Computed values

## AlCl + SiH3O dissociation channel of the isolated AlCl(OSiH3) molecule
PBE0-D3(BJ)//ωB97X-D3(BJ) results
remark: not checked against measurements
D_0: 3.65 eV